Calculated properties

Crystal & Symmetry & System & Functional & Remark & Result \\
\hline
amorphous-phase Mo$_{60}$Si$_{15}$N$_{25}$ & - & melt-quenched & DFT (PBEsol) & a learned potential made the glass & minimum Si–Si interatomic distance 2.27 Å; shortest Si–N distance 1.76 Å; shortest Si–Mo distance 2.37 Å; minimum N–N interatomic distance 2.36 Å; shortest N–Mo distance 1.93 Å; minimum Mo–Mo interatomic distance 2.42 Å \\
TiC & Fm-3m & randomly placed Si atoms on Ti sites, 5.8 per 100 lattice sites, or 12% of the Ti sites & DFT (PBEsol) & - & shortest Si–Si distance 2.99 Å; shortest Si–Ti distance 2.96 Å; shortest Si–C distance 2.01 Å; shortest Ti–Ti distance 2.98 Å; shortest Ti–C distance 2.11 Å; shortest C–C distance 2.80 Å \\
Ni2Si & Pnma & antisite disorder, long-range order parameter 0.91, where 1 is ordered and 0 random & DFT (PBEsol) & - & shortest Si–Si distance 2.40 Å; shortest Si–Ni distance 2.21 Å; shortest Ni–Ni distance 2.33 Å \\
RuSi & Pm-3m & randomly placed Si vacancies, 11.8 per 100 lattice sites, or 24% of the Si sites & DFT (PBEsol) & - & shortest Si–Si distance 2.62 Å; shortest Si–Ru distance 2.33 Å; shortest Ru–Ru distance 2.39 Å \\
Mo$_3$Si & Pm$\bar{3}$n & randomly distributed Si_Mo substitutional defects, 3.1 per 100 lattice sites, or 4% of the Mo sites & DFT (PBEsol) & - & shortest Si–Si distance 2.52 Å; shortest Si–Mo distance 2.35 Å; shortest Mo–Mo distance 2.40 Å \\
V3Si & Pm-3n & antisite disorder, long-range order parameter 0.75, where 1 is ordered and 0 random & DFT (PBEsol) & - & shortest Si–Si distance 2.36 Å; shortest Si–V distance 2.34 Å; shortest V–V distance 2.26 Å \\
HfN & Fm$\bar{3}$m & randomly distributed Si_Hf substitutional defects, 5.8 per 100 lattice sites, or 12% of the Hf sites & DFT (PBEsol) & - & shortest Si–Si distance 2.26 Å; shortest Si–Hf distance 2.72 Å; shortest Si–N distance 1.75 Å; shortest Hf–Hf distance 3.00 Å; shortest Hf–N distance 2.14 Å; shortest N–N distance 2.50 Å \\
Hf$_2$Si & I4/mcm & randomly distributed Si_Hf substitutional defects, 6.2 per 100 lattice sites, or 9% of the Hf sites & DFT (PBEsol) & - & shortest Si–Si distance 2.38 Å; shortest Si–Hf distance 2.66 Å; shortest Hf–Hf distance 2.83 Å \\
Ta2Si & I4/mcm & antisite disorder, long-range order parameter 0.74, where 1 is ordered and 0 random & DFT (PBEsol) & - & shortest Si–Si distance 2.23 Å; shortest Si–Ta distance 2.44 Å; shortest Ta–Ta distance 2.52 Å \\
ZrSi & Cmcm & randomly distributed Zr_Si substitutional defects, 6.2 per 100 lattice sites, or 12% of the Si sites & DFT (PBEsol) & - & shortest Si–Si distance 2.35 Å; shortest Si–Zr distance 2.56 Å; shortest Zr–Zr distance 2.55 Å \\